Calculations on the etch step (*O)3SiF + HF(g) → (*O)2SiF2 + *OH (HF breaking the Si-O back bond; biaxially strained by +4%) on SiO2(101) surface in the α-cristobalite phase with a silanol number of 4.9 OH/nm² (single silanols) (periodic slab with a lateral area of 1.76 nm²) with r²SCAN+rVV10 (remark: charges from the smooth valence density) yield an AIM atomic charge of the reacting Si at the TS geometry of 3.27 e, an AIM atomic charge of the reacting O at the TS geometry of -1.55 e, an AIM atomic charge of the reacting F at the TS geometry of -0.80 e and an AIM atomic charge of the reacting H at the TS geometry of 0.69 e.